{"compound": "bare Al(110) following fluorine adsorption, 26.7 × 10¹⁴ cm⁻² F added", "system": "reaction 1/2 F2(g) → F(surface), 0.90 nm² cell", "method": "RPBE//r2SCAN+rVV10", "remark": "r2SCAN+rVV10 missed its lab check; a rebuilt layer, which a real surface needn't reach", "cumulative average reaction energy up to this coverage, starting from zero [eV]": -4.32, "incremental reaction energy, averaged from 17.8 per nm² up to this coverage [eV]": -4.50}
{"compound": "structurally rearranged fluorine-bearing amorphous HfO2 that has adsorbed 6.7 HF molecules per square nanometer", "system": "reaction HF(g) → HF(surface, split or whole), 1.20 nm² cell", "method": "r2SCAN+rVV10", "remark": "not checked against measurements; a rebuilt layer, which a real surface needn't reach; one patch of a glass that a learned potential made", "cumulative average reaction energy up to this coverage, starting from zero [eV]": -1.32, "incremental reaction energy, averaged from 5.0 per nm² up to this coverage [eV]": -1.30}
{"compound": "β-Si3N4(0001) with 6.0 NH2 and 6.0 NH per nm², after adsorbing 1.3 HCl per nm²", "system": "reaction HCl(g) → HCl(surface, split or whole), 1.50 nm² cell", "method": "rev-vdW-DF2//r2SCAN+rVV10", "remark": "not checked against measurements", "cumulative average reaction energy up to this coverage, starting from zero [eV]": -1.06, "incremental reaction energy, averaged from 0.7 per nm² up to this coverage [eV]": -1.16}
{"compound": "Si(100) slab with H surface coverage of 3.4 atoms per square nanometre, built from the bare p(2×2) surface with buckled dimers", "system": "reaction H(g) → H(surface), 1.18 nm² cell", "method": "HSE06//r2SCAN+rVV10", "remark": "r2SCAN+rVV10 missed its lab check on metals", "cumulative average reaction energy up to this coverage, starting from zero [eV]": -3.34}
{"compound": "anatase TiO2(001) with 4.7 terminal OH nm⁻², after F substitution of 1.6 OH nm⁻²", "system": "reaction OH(surface) + 1/2 F2(g) → F(surface) + 1/2 O2(g) + 1/2 H2(g), 1.28 nm² cell", "method": "HSE06//r2SCAN+rVV10", "remark": "not checked against measurements; a rebuilt layer, which a real surface needn't reach", "cumulative average reaction energy up to this coverage, starting from zero [eV]": -0.76}
{"compound": "bare Cu(100) following bromine adsorption, 11.8 × 10¹⁴ cm⁻² Br added", "system": "reaction 1/2 Br2(g) → Br(surface), 1.01 nm² cell", "method": "rev-vdW-DF2//r2SCAN+rVV10", "remark": "r2SCAN+rVV10 missed its lab check; a rebuilt layer, which a real surface needn't reach", "cumulative average reaction energy up to this coverage, starting from zero [eV]": -1.36, "incremental reaction energy, averaged from 7.9 per nm² up to this coverage [eV]": -0.41}
{"compound": "siloxane-bridged α-quartz SiO2(0001) with 0.7 HF/nm² adsorbed on the bare surface", "system": "reaction HF(g) → HF(surface, split or whole), 1.44 nm² cell", "method": "HSE06//r2SCAN+rVV10", "remark": "not checked against measurements; a rebuilt layer, which a real surface needn't reach", "cumulative average reaction energy up to this coverage, starting from zero [eV]": -1.26}
{"compound": "bare Ir(111) following chlorine adsorption, 5.2 × 10¹⁴ cm⁻² Cl added", "system": "reaction Cl(g) → Cl(surface), 0.76 nm² cell", "method": "rev-vdW-DF2//r2SCAN+rVV10", "remark": "r2SCAN+rVV10 missed its lab check", "cumulative average reaction energy up to this coverage, starting from zero [eV]": -3.09}
{"compound": "initially bare AlN(10-10), after replacing 4.3 N per nm² by 3 Br each", "system": "reaction N(surface) + 3 HBr(g) → 3 Br(surface) + NH3(g), 0.93 nm² cell", "method": "r2SCAN+rVV10", "remark": "not checked against measurements; a rebuilt layer, which a real surface needn't reach", "cumulative average reaction energy up to this coverage, starting from zero [eV]": -3.28, "incremental reaction energy, averaged from 3.2 per nm² up to this coverage [eV]": -1.31}
{"compound": "bare Ni(110) following hydrogen adsorption, 17.7 × 10¹⁴ cm⁻² H added", "system": "reaction 1/2 H2(g) → H(surface), 0.68 nm² cell", "method": "RPBE//r2SCAN+rVV10", "remark": "r2SCAN+rVV10 missed its lab check; its electronic state is in doubt", "cumulative average reaction energy up to this coverage, starting from zero [eV]": -0.25, "incremental reaction energy, averaged from 11.8 per nm² up to this coverage [eV]": -0.24}